CsPbSbBr6 [P312]
functional: HSE06
calculated band-gap energy: 3.51 eV

barium iron molybdenum oxide Ba4Fe3MoO12 [P4/mmm]
functional: r²SCAN+U
effective mass of electrons in the (001) plane: 2.2 mₑ
electron effective mass along [001]: 0.42 mₑ